Computed values

## Sc3Pd2PtSn3 [No. 174]
DFT (r2SCAN) results
remark: doubtful: the cell and its end members may not have kept one structure
mixing enthalpy with respect to P-62m ScPtSn and P-62m ScPdSn: -4.407 meV/atom